formula  symmetry  method  lowest zone-centre optic mode frequency (negative when imaginary) [1/cm]
Au2AlGaS4  I-4  PET-OMAD-S (machine-learned potential)  -38.96